[r2SCAN+rVV10] Y7BCl12 [R-3, No. 148]: site-resolved magnetic moment (B) = -0.09 Bohr magnetons
[r²SCAN] Fe3Pd2Pt2 [C2/m, No. 12]: site-resolved magnetic moment (Pd) = 0.24 Bohr magnetons, site-resolved magnetic moment (Pt) = 0.42 Bohr magnetons
[r2SCAN+rVV10] Na2GaPuBr6 [R3, No. 146]: site-resolved magnetic moment (Pu) = 4.80 Bohr magnetons
[r²SCAN] KYb(CO3)2 [C2/c, No. 15]: site-resolved magnetic moment (Yb) = 0.91 Bohr magnetons
[r²SCAN] ScCo8 [I4/mmm, No. 139]: site-resolved magnetic moment (Sc) = -0.34 Bohr magnetons
[r²SCAN] CuSbTeO6 [P-31c, No. 163]: site-resolved magnetic moment (Cu) = 0.11 Bohr magnetons
[r2SCAN+U+rVV10] RbNiCoCl6 [P312, No. 149]: site-resolved magnetic moment (Ni) = 1.67 Bohr magnetons, site-resolved magnetic moment (Cl) = 0.04 Bohr magnetons
[r2SCAN+U] orthorhombic perovskite lanthanum manganite: site-resolved magnetic moment (Mn) = 3.50 Bohr magnetons; vs measured: ordered moment 3.7 μB (orthorhombic, for Mn, 4.2 K)